DFT results

r²SCAN+U gives tetragonal Ba$_5$Sm$_8$Mn$_4$O$_{21}$ (#87) an O 2p electron count per atom (filled states) of 5.1 and an O 2p-band center vs. VBM (occupied states) of -3.19 eV. r²SCAN+rVV10 gives AuCr2Te4 (Fd-3m) an EFG asymmetry parameter η at the Te site of 0.00. r²SCAN gives Y3Cu4Ge4 (Immm) a reflectivity (450 nm) of 47 %, a reflectivity (550 nm) of 44 %, a reflectivity (633 nm) of 48 % and a reflectivity (650 nm) of 48 %. r²SCAN predicts that orthorhombic Sc$_2$Ru$_3$Ga$_3$ (#47) has a DOS(E$_F$) of 0.47 per eV per atom.